DFT results

Crystal  Theory  Remark  0 K thermochemical threshold energy [eV]
the gas-phase dissociative electron attachment e⁻ + CFCl2I → CCl2I⁻ + F  CCSD(T)//ωB97X-D3(BJ)  not checked against measurements  2.16
F⁻ + ClF⁺ ion-pair channel of gas-phase ClF₂ under electron impact  r2SCAN-D4//ωB97X-D3(BJ)  not checked against measurements  10.40